r2SCAN ΔSCF predicts that a Zn atom (neighbours O at 1.90, 2.00 and 2.04 Å; H at 1.66 Å; nearest metal Ga at 2.80 Å; 1.66 Å from the defect) at an O vacancy holding one H (charge -1; as H on metal; the missing O was bonded to 1 In and 3 Zn; nearest metals In at 1.6 Å, In at 1.8 Å, Zn at 2.0 Å, Zn at 3.6 Å and In at 3.9 Å) in a-InGaZnO$_{4}$ (cooling rate 270 K/ps) (remark: not checked against measurements; a learned potential made the glass; metals trap two of the electrons, and in HSE06 such forms are almost never as stable as charge +1; includes a lasting rearrangement of the glass; without the cell's charged background, about 0.2 eV higher per unit of positive charge) has a ΔE$_{B}$(Zn 2p) with respect to the pristine-film Zn average of 0.41 eV.